Calculated properties

r2SCAN-D4//ωB97X-D3(BJ) predicts that the gas-phase ion-pair formation e⁻ + SnEt4 → SnEt3⁺ + C2H5⁻ + e⁻ (remark: not checked against measurements) has a thermochemical onset at 0 K of 9.05 eV.

r2SCAN-D4//ωB97X-D3(BJ) predicts that the gas-phase ion-pair formation e⁻ + InCl(NMe2) → In(NMe2)⁺ + Cl⁻ + e⁻ (remark: not checked against measurements) has a thermochemical onset at 0 K of 5.84 eV.